Calculated properties

| formula | space group | system | theory | result | observed |
|---|---|---|---|---|---|
| rhombohedral Ti<sub>16</sub>Zn<sub>15</sub>PbO<sub>48</sub> | R3, No. 146 | - | HSEsol | energy of formation -2.56 eV/atom | - |
| monoclinic Al<sub>9</sub>Rh<sub>2</sub> | P2<sub>1</sub>/c, No. 14 | - | r2SCAN | shear modulus 74 GPa; Young's modulus 183 GPa | - |
| tetragonal FeGdSi | P4/nmm, No. 129 | - | r2SCAN | shear modulus 52 GPa; Young's modulus 129 GPa | - |
| orthorhombic Y<sub>5</sub>As<sub>2</sub>Se | Pnma, No. 62 | - | r2SCAN+rVV10 | bulk modulus 76 GPa | - |
| orthorhombic AlIn<sub>2</sub>N<sub>3</sub> | Imm2, No. 44 | - | r2SCAN+rVV10 | volume 13.6 Å³/atom | - |
| (101)-oriented orthorhombic Zr<sub>4</sub>CN surface | Imma, No. 74 | - | r2SCAN | surface energy 1.88 J/m2 | - |
| double perovskite barium nickel tungstate | - | - | r2SCAN+U | energy of a vacancy of O in a face 3.20 eV | - |
| MgMo2O4 | Fd-3m | - | r2SCAN | calculated least direct gap 1.44 eV | - |
| rhombohedral Ta<sub>3</sub>Mg<sub>5</sub>N<sub>8</sub> | R-3m, No. 166 | - | r2SCAN+rVV10 | bulk modulus 216 GPa | - |
| Sr2F5 | Ibam | (110) surface | r2SCAN+rVV10 | surface energy 0.70 J/m2 | - |
| Nd2Fe15Co2 | R-3m | - | r2SCAN | density 7.74 g/cm³; energy above competing phases 111 meV/atom; states at Fermi level 0.64 per eV per atom | - |
| Sc3Pb | I4/mmm | - | r2SCAN | volume 23.7 Å³/atom | - |
| modified-fluorite ruthenium dioxide | - | - | r2SCAN | bulk modulus 267 GPa | bulk modulus = 399 GPa (cubic Pa-3) |
| monoclinic Zr<sub>5</sub>Te | C2/m, No. 12 | - | r2SCAN | net moment 0.00 μB/atom | - |
| orthorhombic BeY<sub>2</sub>O<sub>4</sub> | Pnma, No. 62 | - | r2SCAN+U ΔSCF, scaled to measurement | estimated energy of Ce³⁺'s lowest 4f-5d absorption 3.07 eV | - |
| triclinic HgAg<sub>2</sub>GeSe<sub>2</sub>S<sub>2</sub> | P1, No. 1 | - | a fit to the RPA's screening (on r2SCAN's bands) | inverse range of the screening 1.23 Å⁻¹ | - |
| rhombohedral Er<sub>5</sub>P<sub>4</sub>Se | R-3m, No. 166 | - | r2SCAN | shear modulus 66 GPa; Young's modulus 161 GPa | - |
| Ga2AlAsTe3 | P1 | - | r2SCAN | density 5.09 g/cm³; energy above competing phases 42 meV/atom; cohesive energy 3.14 eV/atom | - |
| (102)-oriented tetragonal ordered MgTe<sub>0.5</sub>Se<sub>0.5</sub> surface | I-42d, No. 122 | - | r2SCAN+rVV10 | surface energy 0.54 J/m2 | - |
| InSe3 | P1 | - | r2SCAN | shear modulus 7 GPa; Young's modulus 18 GPa | - |
| trigonal Ta<sub>4</sub>Ra<sub>5</sub>O<sub>15</sub> | P-3m1, No. 164 | - | r2SCAN | bulk modulus 119 GPa | - |
| (103)-oriented tetragonal Sn<sub>3</sub>Pb surface | P-4m2, No. 115 | - | r2SCAN+rVV10 | surface energy 0.64 J/m2 | - |
| monoclinic Lu<sub>7</sub>Y<sub>8</sub>ScO<sub>32</sub> | Cm, No. 8 | - | r2SCAN | volume 12.4 Å³/atom | - |
| monoclinic PtPdSi<sub>2</sub> | P2<sub>1</sub>/m, No. 11 | - | r2SCAN | bulk modulus 175 GPa | - |